First-principles data

When Ti6Sn2ON (C2/m) is calculated with DFT-r2SCAN, the number of electrons in occupied 2p states per O atom is 4.9, the barycentre of the filled part of the O 2p band referenced to the Fermi energy is -7.26 eV, the number of electrons in occupied 2p states per N atom is 4.2 and the barycentre of the filled part of the N 2p band referenced to the Fermi energy is -5.32 eV.